1. Mo2S2TeSe [Imm2]: LDA mean density of states in a window of roughly ±0.4 eV centred on E_F 0.592 states/eV per atom
2. Zr3Hf4N7 [C2/m], neutral nitrogen vacancy (site 4 of 4), cell size N_atoms = 42: PBEsol mean density of states in a window of roughly ±0.4 eV centred on E_F 0.332 states/eV per atom
3. Sn2ZnY, thin film exposing the (100) face, slab thickness of about 9 Å: PBEsol mean density of states in a window of roughly ±0.2 eV centred on E_F 0.530 states/eV per atom
4. Al2ZnO4 spinel [Fd-3m], vanadium incorporated on the aluminum sublattice, 1 out of 8: PBEsol ΔE_sub 2.6 eV